| compound | space group | system | theory | remark | result |
|---|---|---|---|---|---|
| hexagonal SrCaNI | P-6m2 | - | r2SCAN | - | formation energy per atom -1.41 eV per atom |
| SnTl2GeP4 | Fmm2 | - | PBEsol | - | mean atomic volume 24.5 Å³/atom |
| tetragonal MnCrAl6 | P4/mmm | - | r2SCAN | - | total magnetic moment per atom 0.58 μB per atom |
| cubic Nb6MnAl | Pm-3 | - | LAK | - | density of states N(E) averaged over approximately EF ± 0.2 eV 0.566 states/eV per atom |
| tetragonal CdPb4S3Se2 | I4/mmm | - | PET-OMAD-S (machine-learned potential) | - | mean atomic volume 25.8 Å³/atom |
| C6H4S4 | P21/c | at 1.5 GPa | HSE06+D3(BJ) | doubtful | conduction-band effective mass 1.15 m_0 |
| tetragonal Pr2Fe2O3Se2 | I4/mmm | under biaxial strain of -1.5% in the (001) plane | HSE06 | doubtful | calculated energy gap 0.86 eV |
| monoclinic ordered Ga0.375Al0.625P0.125As0.875 | Pm | - | PBEsol | - | conduction-band effective mass 0.13 m_0 |
| orthorhombic Mn3Al2Si | Cmmm | - | HSE06 | - | density of states N(E) averaged over approximately EF ± 0.2 eV 0.410 states/eV per atom; spin polarization around the Fermi energy -43.53 %; maximum spin magnetic moment on a single atom 3.893 Bohr magnetons |
| trigonal RbInBiH | P3m1 | - | MACE-MPA-0 (machine-learned potential) | without LO-TO splitting | highest-frequency Γ mode without LO–TO splitting 1336 1/cm |
| tetragonal Rb5AgO2Te | P4/mmm | - | r2SCAN | - | conduction-band effective mass 0.60 m_0 |
| tetragonal CdGe4Se5 | I4/mmm | - | HSE06 | doubtful: the k-points may have missed a band edge, or a crossing of bands | calculated minimum direct band gap 0.616 eV |
| CoIrSi | P63/mmc | - | PBEsol | - | calculated energy gap 0.00 eV |
| K2TeCl4Br2 | I4/mmm | - | r2SCAN | - | direction-averaged hole mass mh (harmonic mean) 1.324 m_0 |
| hexagonal YAgSn | P63mc | under biaxial strain of +2.4% in the (0001) plane | r2SCAN | - | density of states N(E) averaged over approximately EF ± 0.2 eV 0.146 states/eV per atom; E(ε) − E(0) 15.14 meV/atom; direction-averaged in-plane stress σip (positive for tension) 4.079 GPa |
| orthorhombic bismuth vanadate | Cmcm | - | optPBE-vdW | - | direction-averaged hole mass mh (harmonic mean) 1.783 m_0; median optical transition energy 5.679 eV |
| rhombohedral ordered In0.5Ga0.5P0.5Sb0.5 | R3m | - | r2SCAN | - | mean atomic volume 27.4 Å³/atom |
| SrBaBi | I4/mmm | on the lattice of SrBaSb | PBEsol | - | density of states N(E) averaged over approximately EF ± 0.2 eV 0.516 states/eV per atom |
| orthorhombic SeO2Cl2 | Fdd2 | at 2 gigapascals | HSE06+D3 | - | calculated minimum direct band gap 4.323 eV |
| SmCsSe2 | R-3m | - | PET-OMat-S (machine-learned potential) | - | formation energy per atom -1.73 eV per atom |
| triclinic PbTa2O2F8 | P-1 | - | DSH | - | calculated minimum direct band gap 8.155 eV |
| PuPt | R-3m | - | r2SCAN | not the ground state | density of states N(E) averaged over approximately EF ± 0.2 eV 1.055 states/eV per atom; Fermi-surface average of vF 4.103 10⁵ m/s; spin polarization around the Fermi energy 22.93 %; maximum spin magnetic moment on a single atom 5.099 Bohr magnetons; energy per atom referenced to the Cmcm structure 645.2 meV/atom |
| NaMgSb | P4/nmm | - | PBEsol | without LO-TO splitting | highest-frequency Γ mode without LO–TO splitting 280 1/cm |
| cubic Lu2Os2O7 | Fd-3m | - | MVS | - | density of states N(E) averaged over approximately EF ± 0.4 eV 0.144 states/eV per atom; spin polarization around the Fermi energy -88.98 %; maximum spin magnetic moment on a single atom 1.660 Bohr magnetons |
| cubic Fr2KInCl6 | Fm-3m | - | SCAN | - | conduction-band effective mass 0.53 m_0 |
| orthorhombic BaSrCdLaTe4 | Imma | ordered Imma structure with 50% unlike-atom pairs | HSEsol | doubtful: it includes the strain energy of another functional's geometry | energy relative to the ordered P2/m structure 1.616 meV/atom |
| Ca3Cu3As2Sb | P-62m | - | MACE-MPA-0 (machine-learned potential) | - | VRH shear modulus G 36.02 GPa; aggregate Young's modulus Y (VRH) 90.46 GPa; c11 95.61 GPa; c12 35.04 GPa; c13 44.62 GPa; c33 122.8 GPa |
| NbRhAl5 | P4/mmm | - | SOGGA | - | lowest zone-center optical phonon frequency (negative if imaginary) 151.6 1/cm |
| cubic Mo3Fe | Pm-3n | - | HISS | - | lowest zone-center optical phonon frequency (negative if imaginary) 134.8 1/cm |
| rhombohedral Zr5Si4 | R-3m | +2.25% (0001) biaxial strain, out-of-plane dimension fixed | WC | - | density of states N(E) averaged over approximately EF ± 0.2 eV 0.377 states/eV per atom |
| Pt4Se7Te | P3m1 | - | HSE06+D3(BJ) | - | formation energy per atom -0.46 eV per atom |
| ordered W0.5Mo0.5S1.5Se0.5 | - | 2D form, uniaxially strained in-plane by +2%, normal to a shortest lattice vector | revTPSS | - | calculated minimum direct band gap 1.601 eV |